First-principles data

| crystal | system | theory | remark | result |
|---|---|---|---|---|
| Ge (germanium) | substitutional Cr (Cr_Ge), at the measured lattice, charge -1, spin 3/2, about C3v symmetry, nucleus: Cr with 4 Ge at 2.45 to 2.46 Å, part of the defect and with the most spin | HSE06 | not checked against measurements; may be spin-contaminated; sensitive to the k-mesh; rough, as it's sensitive to the k-mesh | quadrupole coupling eQVzz/h of ⁵³Cr 29.2 MHz; field-gradient asymmetry η 0.00 |
| amorphous In-Ga-Zn oxide (In:Ga:Zn = 2:3:1) | O atom (neighbours Ga at 1.80 Å (which has 4 O), In at 2.14 Å (6 O), In at 2.14 Å (6 O)), defect-free, quenched sample 6 | LAK ΔSCF on r²SCAN geometries | not checked against measurements; a learned potential made the glass | core-level O 1s binding-energy shift (relative to its element's mean in the defect-free film) -0.24 eV |
| substitutionally Ga-doped w-CdS (P6_3mc), Ga on 6.25% of the Cd sites, 1.2×10²¹ cm⁻³ | ordered doping with neutral centers, lattice parameters constrained to undoped r2SCAN+rVV10 values, excluding spin-orbit coupling | r²SCAN | not checked against measurements; the Fermi level is uncertain | Fermi level above the conduction band edge 1.300 eV |
| oxidation of the Si-H bond of Si(OSiH3)(SiH3)2-H by H2O2 in aqueous NH3-containing solution, Si(OSiH3)(SiH3)2-H modelling native SiOx on Si | multi-step oxidation pathway, 3 extra explicit waters, 1 mol L⁻¹ pre-associated etchant | LC-ωPBE-D3(BJ)/SMD//B3LYP-D4 | this method missed its lab check; the change with temperature is unreliable | log10 of the Eyring rate per bond in s⁻¹ (80 °C, 1 mol/L of preassociated etchant) -3.9 |
| an Al vacancy near the interface of pseudomorphic Al0.25Ga0.75N on GaN(0001) | 6.1 Å into the Al0.25Ga0.75N from interface 2, the N face, (000-1), of GaN against Al0.25Ga0.75N, at a site bonded to 4 N | r²SCAN | one site in one model; shallow levels aren't counted; the defect moves or rebonds away from this site | stable charge with the Fermi level at the VBM of GaN 3 e; stable charge with the Fermi level at the CBM of GaN -3 e |
| argon interfacial diffusion at the coincidence-lattice interface of Rh(111) against Al-terminated Al2O3(0001) in its α phase | commensurate 3:1 interface supercell, rotated 30°, Al2O3 strained -2.2%/-2.2% | r²SCAN | this method missed its lab check; an idealized interface; the cell's two interfaces act on each other across the thin layer | energy of the substitutional Ar above the most stable state of Ar there 1.33 eV; energy of the pair of substitutional Ar and a vacancy on Rh sites above the most stable state of Ar there 0.00 eV |
| N2H4 adsorbed on Mo(110) precovered with 1.1 PhMe per nm² | 1.75 nm² surface supercell | rev-vdW-DF2 | this method missed its lab check on clean surfaces; the clean surface's cell may differ in width | change in adsorption energy from the clean surface (positive if weaker) 0.21 eV |
| GaN (gallium(III) nitride) | substitutional B on the N site (B_N), q = -1, spin 1/2, defects at 1×10²⁶ m⁻³, phonon-electron scattering omitted, mean over crystal directions | PBEsol (partly with r²SCAN force constants) + T-matrix and Boltzmann transport | the same calculation in r2SCAN missed its lab check on dopants that give free carriers; the defect's scattering is probably a little low; leaves out scattering by the defect's spin or reorientation; the change in the bonds probably reaches beyond the atoms calculated; from a small supercell, whose images affect the defect strongly | lattice thermal conductivity at 200 K 130 W/(m K); lattice thermal conductivity at 400 K 79.8 W/(m K); lattice thermal conductivity at 600 K 59.1 W/(m K) |